Computed values

Q: What does BLYP give for Sr<sub>2</sub>Pd<sub>2</sub>In (C2/c)?
A: The density of states within about 0.4 eV of the Fermi level is 0.483 states/eV per atom.

Q: What does PBE give for the (110) face of Ni<sub>2</sub>AlSb (Pmm2) (4.8 Å film)?
A: The theoretical band gap is 0.00 eV.

Q: What does PBEsol give for the (10-10) face of L11 NiCu (R-3m) (4.3 Å film)?
A: The mean distance to the nearest neighbour is 2.369 Å, the distance between the film's outermost nuclei is 3.369 Å and the shortest distance between two atoms is 2.338 Å.

Task: estimate the r2SCAN+rVV10 result for a neutral C vacancy (next to 6 Hf) in Hf4ZrC5 (C2/m) (30-atom cell, from the pure elements) (remark: doubtful: it includes the strain energy of another functional's geometry).
Answer: defect formation energy 1.64 eV

Q: What does PBEsol give for the (001) face of Zr<sub>2</sub>TaC<sub>3</sub> (I4/mmm) (6.9 Å film)?
A: The density of states within about 0.2 eV of the Fermi level is 0.290 states/eV per atom.

Task: estimate the PBE+D3(BJ) result for BiSbO<sub>2</sub>Br<sub>2</sub> (Imma).
Answer: mean electronic relative permittivity 6.951 and long-wavelength refractive index (mean over directions) 2.636

Q: What does MACE-MPA-0 (machine-learned potential) give for a Ge<sub>i</sub><sup>×</sup> center in zinc-blende Si<sub>0.5</sub>Ge<sub>0.5</sub> (F-43m) (54-atom cell, Ge-rich)?
A: The defect formation energy is 2.58 eV.

Q: What does PBE give for ordered In<sub>0.2</sub>Ga<sub>0.8</sub>As<sub>0.6</sub>Sb<sub>0.4</sub> (Cm)?
A: The density is 5.235 g/cm³, the mean distance to the nearest neighbour is 2.547 Å, the lattice constant a is 14.13 Å, the lattice constant b is 4.264 Å, the lattice constant c is 10.43 Å and the β of the conventional cell is 119.6 °.

Task: estimate the SevenNet-l3i5+D3(BJ) (machine-learned potential) result for Sr<sub>8</sub>H<sub>8</sub>Br<sub>7</sub>Cl (C2/m) (close pair).
Answer: interaction energy of the pair (negative for attraction) -0.009 eV

Task: estimate the PBE result for an As<sub>Ga</sub><sup>×</sup> center (next to 1 As and 3 Sb) in CuPt-type GaAs<sub>0.5</sub>Sb<sub>0.5</sub> (28-atom cell).
Answer: mean outward shift of the defect site's first shell of neighbours 0.114 Å and largest shift of a host atom 0.298 Å

Q: What does r2SCAN+rVV10 give for a H<sub>i</sub><sup>×</sup> center in 6R-TaS<sub>2</sub> (24-atom cell)?
A: The largest shift of a host atom is 0.044 Å.

Task: estimate the PBEsol result for a V<sub>Pt</sub><sup>×</sup> center (next to 3 In and 6 Y) in YPtIn (P31m) (27-atom cell).
Answer: density of states within about 0.4 eV of the Fermi level 0.629 states/eV per atom

Q: What does PBE give for a V<sub>Be</sub><sup>×</sup> center in BeZn<sub>3</sub>O<sub>4</sub> (I-42m) (32-atom cell)?
A: The net spin moment of the cell is 1.967 μB and the largest spin moment on one atom is 0.346 μB.

Q: What does PBEsol give for Al<sub>2</sub>B<sub>2</sub>P<sub>3</sub>N (Fmm2)?
A: The energy of formation is -0.33 eV/atom.

Task: estimate the LDA result for a V<sub>Mn</sub><sup>×</sup> center in perovskite RbMnF<sub>3</sub> (Pm-3m) (30-atom cell).
Answer: theoretical widest gap near the Fermi level 0.918 eV and theoretical gap between filled and empty levels 0.000 eV

Q: What does PBE give for SnGeSb2SeTe4 (Cm)?
A: The energy of formation is -0.13 eV/atom.